{"compound": "zircon-type HfO4Si", "system": "Cl interstitial (Cl_i)", "method": "DD-RSH-CAM", "remark": "the guest may have taken a host atom's site; this charge state isn't settled", "distance from the Cl atom to its nearest neighbour, Hf (charge -3) [Å]": 2.39}
{"compound": "1T-HfS2", "system": "Cl dopant on a S site (Cl_S)", "method": "HSE", "distance from the Cl atom to its nearest neighbour, Hf (charge 0) [Å]": 2.68, "displacement of the Cl atom from the lattice site (charge 0) [Å]": 0.01}